DFT results

Hf₂Ti₂Te₃Se₃ (P1̄, no. 2), 2/2 superlattice / PBEsol / mean density of states in a window of roughly ±0.4 eV centred on E_F 0.634 states/eV per atom / electron spin polarization in an energy window around E_F 4.58 % / largest local spin magnetic moment μ_spin 0.258 μB